Computed values

compound & symmetry & system & method & remark & result \\
\hline
hexagonal B$_2$Np & P6/mmm, #191 & neutral vacant Np site, supercell of 24 atoms, under boron-rich conditions & DFT (LDA) & - & formation energy 3.03 eV \\
cubic GaRh$_7$ & Fm-3m, #225 & Cd replacing Ga, 1-in-4 replacement & TM & - & density of states within about 0.4 eV of the Fermi level 1.063 states/eV per atom \\
trigonal GeHfPd & P31m, #157 & - & DFT (r2SCAN) & - & lattice constant a 6.760 Å; lattice constant c 3.832 Å \\
monoclinic As$_5$In$_{10}$N$_2$PSb$_2$ & Pm, #6 & - & DFT (PBEsol) & - & density of states within about 0.4 eV of the Fermi level 0.106 states/eV per atom \\
14H-I$_2$Pb & - & two-dimensional crystal, 3 ML & r²SCAN+rVV10+SOC & - & ionization potential 6.25 eV \\
monoclinic NbSb$_4$V & Cm, #8 & - & PBEsol+DMFT & - & largest lasting moment of a d shell in the paramagnet 0.197 μB; largest instantaneous moment of a d shell 1.964 μB; mass enhancement of the quasiparticles 1.207 \\
trigonal Al$_2$InN$_4$Sc & P3m1, #156 & neutral vacant In site, supercell of 32 atoms & DFT (r2SCAN) & - & calculated widest gap near the Fermi level 0.599 eV; calculated gap between filled and empty levels 0.236 eV \\
SSeSn & - & two-dimensional crystal & DFT (LDA) & - & ionization potential 6.27 eV \\
orthorhombic SbSeZr & Immm, #71 & - & DFT (PBEsol) & - & lattice constant a 3.752 Å; lattice constant b 5.609 Å; lattice constant c 12.89 Å; density 7.149 g/cm³; mean distance to the nearest neighbour 2.718 Å; shortest distance between two atoms 2.715 Å \\
SrMnNiAs2 & I-4m2 & (100) surface, 6.0 Å film & SevenNet-l3i5 (machine-learned potential) & - & surface energy 0.74 J/m² \\
Sr2Ga3 & Fdd2 & - & PET-OMat-S (machine-learned potential) & - & volume 26.8 Å³ per atom \\
orthorhombic AlIrLa & Pnma, #62 & - & DFT (PBEsol) & - & formation energy -0.79 eV per atom \\
TlInF3 & C2/m & (010) surface, 8.7 Å film & DFT (r2SCAN) & - & ionization potential 5.68 eV \\
rhombohedral TiV$_7$ & R-3m, #166 & neutral vacant vanadium site (next to 1 Ti and 13 V), supercell of 32 atoms & AM05 & - & density of states within about 0.4 eV of the Fermi level 1.541 states/eV per atom \\
monoclinic Ag$_3$Au & C2/m, #12 & - & DFT (PBEsol) & - & volume 16.7 Å³ per atom \\
cubic CGaTi$_3$ & Pm-3m, #221 & neutral vacant C site, supercell of 40 atoms & hybrid DFT (HSE06) & - & density of states within about 0.4 eV of the Fermi level 0.495 states/eV per atom \\
Ge$_2$H$_3$Si$_{10}$ & - & two-dimensional crystal, Br substituted for the outermost H atoms & DFT (r2SCAN) & - & ionization potential 5.43 eV \\
rhombohedral Al$_5$As$_2$P$_2$Sb (11-20) & R3m, #160 & 4.0-Å-thick slab & DFT (r2SCAN) & - & electron affinity 3.61 eV \\
Mo2SSeTe2 & Cm & sheet, 3 layers & DFT (LDA) & doubtful & ionization potential 5.33 eV \\
orthorhombic AgInTe$_2$ & Pna2$_1$, #33 & Pb replacing In, 1-in-8 replacement & DFT (LDA) & doubtful: the moment doesn't fit the electron count, so bands are partly filled on this k-mesh & net spin moment of the cell 0.560 μB; largest spin moment on one atom 0.117 μB \\
hexagonal ScTi$_2$Zn$_6$ (10-10) & P6/mmm, #191 & 6.4-Å-thick slab & hybrid DFT (HSE06) & - & work function 4.59 eV \\
monoclinic Co$_3$Cu$_3$Ta$_2$ & Cm, #8 & - & DFT (PBEsol) & - & density of states within about 0.2 eV of the Fermi level 0.483 states/eV per atom; shear modulus (Hill average) 89.07 GPa; Young's modulus (Hill average) 236.5 GPa; Poisson's ratio (Hill average) 0.328; longitudinal speed of sound in a polycrystal 5.295 km/s; transverse speed of sound in a polycrystal 2.680 km/s \\
orthorhombic Co$_5$RuTa$_2$ & Cmmm, #65 & - & N12 & - & density of states within about 0.4 eV of the Fermi level 1.112 states/eV per atom \\
monoclinic ordered SnS$_{0.5}$Se$_{1.5}$ & Cm, #8 & two-dimensional crystal, thickness 1 layer & rVV10 & doubtful & electron affinity 5.47 eV \\
triclinic AlS$_{10}$Te$_6$Zn$_{15}$ & P1, #1 & - & DFT (PBEsol) & doubtful & largest spin moment on one atom 0.016 μB \\
tetragonal AuGeZr$_4$ & P4/mcc, #124 & - & DFT (r2SCAN) & - & density of states within about 0.4 eV of the Fermi level 0.896 states/eV per atom \\
MgAg3 & P63/mmc & (0001) surface, 9.5 Å film & DFT (PBEsol) & doubtful & work function 4.41 eV \\
hexagonal Co$_4$Ni$_3$ (0001) & P6$_3$/m, #176 & 7.9-Å-thick slab & DFT (PBEsol) & - & surface energy 2.47 J/m² \\
rhombohedral Ag$_4$AlCu$_3$ & R3m, #160 & - & r²SCAN+SOC & - & density of states within about 0.2 eV of the Fermi level 0.279 states/eV per atom \\
tetragonal Ga$_4$Nb$_2$Ti & I4/mmm, #139 & neutral vacant Ga site, 28-atom host supercell, chemical potentials taken from the elemental phases & SOGGA & doubtful: it includes the strain energy of another functional's geometry & formation energy 3.02 eV \\
orthorhombic AlAsInSb (100) & Pmn2$_1$, #31 & 10.8-Å-thick slab & hybrid DFT (HSE06) & - & surface energy 0.51 J/m² \\
CaSO4 & P6422 & V substituting for S, 1 in 6 & hybrid DFT (HSE06) & - & substitution energy 0.19 eV \\